First-principles data

formula  case  method  remark  result
threefold-coordinated Ga with a dangling bond, bonded to two As and one O, near the interface of Al2O3 on the cation-terminated In0.5Ga0.5As(001) surface  0.5 Å into the In0.5Ga0.5As from interface 2, the lower cation-terminated (001) face of In0.5Ga0.5As against Al2O3, total charge 0, reaction: Ga• + H2O → Ga-OH + H  RPBE  one path at one site in one model; the released atom ends up bonded, not free; not checked against measurements  energy of the transition state with respect to the neutral dangling bond plus free H2O 1.30 eV
a-InGaZnO4  In atom (neighbours O at 2.06, 2.12, 2.15, 2.20 and 2.31 Å; nearest metal In at 3.27 Å; 4.99 Å from the defect) at an O vacancy (charge +1; the missing O was bonded to 1 In and 3 Zn; nearest metals Zn at 1.9 Å, Zn at 2.0 Å, In at 2.2 Å, Zn at 2.4 Å and Ga at 3.4 Å)  r2SCAN  a learned potential made the glass; it may ionize in a larger cell; this form is never the stable one in HSE06  local s spin magnetization inside the PAW sphere 0.008 electrons; p-electron spin moment of the atom within its PAW sphere 0.002 electrons; d contribution to the atomic spin moment inside the PAW sphere 0.000 electrons